ordered Ge0.5Si1.5C3 (space group No. 8) by r2SCAN => volume 9.8 Å3/atom
gamma-MoC (space group No. 187), biaxially strained by -2% in the (0001) plane by HSE03 => computed band gap 0.00 eV; vs experiment: unstrained MoC (phase not stated): band gap = 0 eV (a metal, no gap)
Hf2ZrAgN (space group No. 123) by r2SCAN => enthalpy of formation -0.79 eV/atom
ScBiAs2Se4Te2 (space group No. 8) by r2SCAN+D3(BJ) => harmonic average of the effective mass of holes over crystal directions 0.443 m₀, ω_max(Γ) of the simulation cell 267.4 cm⁻¹, mixing energy relative to ScAs3Se4Te2 and ScBi3Se4Te2 in the Cm structure 0.565 meV per atom
Sn2PbSi (space group P-6m2) by HSE06 => volume 32.2 Å3/atom
ScInO3 (space group No. 148) by r2SCAN => unit-cell edge length a 5.418 Å, cell length c 14.41 Å, D_calc 5.651 g/cm^3, average nearest-neighbor distance 2.078 Å
VRuSi (space group No. 107) by r2SCAN+D3(BJ)-ATM => volume 12.6 Å3/atom
TaCr2 (space group No. 227) by BEEF-vdW => density of states within about 0.2 eV of the Fermi energy 1.041 states/eV per atom
HgInAsSe (space group R3m) by PET-OMAD-S (machine-learned potential) => elastic stiffness constant C44 17.56 GPa, ν (Hill average) 0.329, polycrystalline longitudinal sound velocity 3.378 km/s, transverse acoustic velocity vT in polycrystalline form 1.706 km/s, Debye temperature derived from elastic moduli 186.3 K
Cu2HgSiSe4 (space group No. 121) by r2SCAN => elastic stiffness constant C33 82.52 GPa, elastic stiffness constant C44 34.57 GPa, ν (Hill average) 0.330, polycrystalline longitudinal sound velocity 4.028 km/s, transverse acoustic velocity vT in polycrystalline form 2.029 km/s, Debye temperature derived from elastic moduli 239.8 K
Cs2LiSbBr6 (space group No. 225) by SCAN => computed minimum direct energy gap 2.972 eV
PbCdSSe (space group P63mc) by SCAN => harmonic average of the effective mass of holes over crystal directions 0.789 m₀
Ca3SeC3 (space group No. 187), biaxially strained by +2% in the (0001) plane by r2SCAN => volume 19.8 Å3/atom
Sr3Ga2As4 (space group No. 15) by PET-MAD-S 1.6 (machine-learned potential) => volume 27.0 Å3/atom
BaRh2As (space group No. 166), fixed BaRh2Sb cell by MACE-MPA-0 (machine-learned potential) => frequency of the lowest Γ-point optical mode (negative values denote imaginary frequencies) 42.77 cm⁻¹
BaCaAuBi (space group No. 216) by PET-OMAD-S (machine-learned potential) => enthalpy of formation -0.79 eV/atom